C54 TiSi2(010) surface, 10.3 Å thick film
functional: DFT-PBEsol
density of states within about 0.2 eV of the Fermi level: 0.578 states/eV per atom

YCI in C2/m, sheet, 2 layers
functional: PBE+D3(BJ)
density of states within about 0.2 eV of the Fermi level: 0.284 states/eV per atom

orthorhombic MnCoB4 in Pmm2
functional: DFT-PBEsol
density of states within about 0.2 eV of the Fermi level: 0.267 states/eV per atom

monoclinic In2SbBi(010) surface in P2_1/m, 4.8 Å thick film
functional: DFT-PBEsol
remark: doubtful: the cells may differ in a second way, such as a distortion that only some of them made, so their differences needn't come from the stated change
density of states within about 0.2 eV of the Fermi level: 0.239 states/eV per atom

orthorhombic AgAuPdSn(100) surface in Pmn2_1, 4.7 Å thick film
functional: AM05
density of states within about 0.2 eV of the Fermi level: 0.456 states/eV per atom

1H-CaAlSi in P-6m2, (11-20) surface, 6.3 Å film
functional: DFT-r2SCAN
density of states within about 0.2 eV of the Fermi level: 0.488 states/eV per atom

cubic Li2CuGe(110) surface in F-43m, 8.5 Å thick film
functional: rSCAN
density of states within about 0.2 eV of the Fermi level: 0.373 states/eV per atom

orthorhombic ordered Ta0.5Nb0.5As0.5P0.5(100) surface in Imm2, 10.1 Å thick film
functional: RPBE
density of states within about 0.2 eV of the Fermi level: 0.559 states/eV per atom

RuFe2 in Fmmm, (100) surface, 7.2 Å film
functional: DFT-PBEsol
density of states within about 0.2 eV of the Fermi level: 1.381 states/eV per atom
spin polarisation near the Fermi level: -10.64 %
largest spin moment on one atom: 2.998 μB

RuNiSi4, (101)-oriented slab, film thickness ~13 Å, {111}-oriented with respect to the parent cubic axes, Al in place of the outermost Si
functional: DFT (LDA)
density of states within about 0.2 eV of the Fermi level: 0.429 states/eV per atom

ThPb, (11-20) film, about 9 Å thick, with Sn for the outermost Pb
functional: DFT-PBEsol
density of states within about 0.2 eV of the Fermi level: 0.839 states/eV per atom

tetragonal SrCu2Sb2(100) surface in P4/nmm, 4.5 Å thick film
functional: DFT-r2SCAN
density of states within about 0.2 eV of the Fermi level: 0.361 states/eV per atom